Computed values

Al (space group Fm-3m), P trapped at a vacancy, vacancies in equilibrium, under 1 bar each of PH3 and H2, if no compound forms by r2SCAN+rVV10 on rescaled r2SCAN geometries (remark: not checked against measurements) => log10 of the equilibrium concentration of dissolved P in atoms per host atom at 100 °C -3.2
IrSi (space group Pnma), P interstitial defect (P_{i}), P_Si plus the kicked-out Si atom, p_PH3 = p_H2 = 1 bar, competing compounds not considered by RPBE on rescaled r2SCAN geometries (remark: not checked against measurements; the lowest interstitial has a host atom off its site, which may take a high barrier to reach; in the undisturbed crystal it would dissolve less, bind to vacancies more strongly and perhaps move faster) => log10 of the equilibrium concentration of dissolved P in atoms per host atom at 100 °C -27.1, log10 of the equilibrium concentration of dissolved P in atoms per host atom at 400 °C -14.6, log10 of the equilibrium concentration of dissolved P in atoms per host atom at 800 °C -8.7